Calculated properties

Task: estimate the ωB97M-V//r²SCAN+rVV10 result for the reaction MoOF3* + H2 → MoHF3(OH)* on amorphous SiO2 with 4.1 OH per nm², carrying the product of O-H* + MoOF4 → O-MoOF3* + HF (1.45 nm² supercell) (remark: not checked against measurements; one patch of a glass that a learned potential made; the slab has a lower form).
Answer: activation barrier from the adsorbed state 2.57 eV, apparent activation energy relative to the separated reactants 2.46 eV and reaction energy before product desorption, relative to the separated reactants 1.18 eV

Q: What does rev-vdW-DF2//r²SCAN+rVV10 give for the reaction SiH3CH3(g) → SiH3* + CH3* (dissociative adsorption) at two top atoms that surface each other across a trough (bare Si and bare Si) on Si(110) surface with its remaining dangling bonds terminated by H (1.25 nm² surface cell) (remark: r2SCAN+rVV10 missed its lab check on barriers)?
A: The activation energy from the adsorbed state is 0.50 eV, the TS energy vs. separated reactants is 0.25 eV, the energy barrier of the reverse step is 2.46 eV and the energetic span δE, max(Ej − Ei) with state j after state i is 0.50 eV.